SOGGA run on BaMg2AgIn (I4mm) finished: formation energy = -0.22 eV/atom
HSE06 hybrid DFT run on ZrTa3B4 (Pmm2) (remark: doubtful: it includes the strain energy of another functional's geometry) finished: formation energy = -0.90 eV/atom
MACE-MPA-0 (machine-learned potential) run on ScZn3GaSe6 (R3m) finished: formation energy = -0.86 eV/atom
r2SCAN meta-GGA run on ScRu3B2 (P6/mmm) finished: formation energy = -0.49 eV/atom
r2SCAN meta-GGA run on TiCr2SiC4 (P3m1) finished: formation energy = 0.13 eV/atom
WC run on BaSrTe2 (P4/mmm) finished: formation energy = -1.74 eV/atom
DFT (PBEsol) run on Rb2HgZnF6 (Fm-3m) finished: formation energy = -2.27 eV/atom
SOGGA run on Rh2Pd3 (I4/mmm) finished: formation energy = 0.09 eV/atom
PET-OMat-S (machine-learned potential) run on TiNiSi4 (R-3m) finished: formation energy = -0.34 eV/atom
AM05 run on MgHg4Se2Te3 (R3m) finished: formation energy = -0.31 eV/atom
DFT (PBEsol) run on SnPb3C2Ge2 (Pmm2) finished: formation energy = 0.92 eV/atom
HSE06 hybrid DFT run on CaPbTi2O6 (P4mm) (remark: doubtful: it relaxed to a cell whose proportions differ from the given one's by over 8%) finished: formation energy = -2.80 eV/atom